* Ir-Pd compound IrPd3 (I4/mmm), neutral Pd-on-Ir antisite defect, periodic cell with 32 atoms: HSE06 hybrid DFT density of electronic states g(E) within roughly 0.4 eV on either side of the Fermi level 0.893 states/eV per atom
* Ru2Si (Pnma): r2SCAN+D3(BJ) density of electronic states g(E) within roughly 0.4 eV on either side of the Fermi level 0.727 states/eV per atom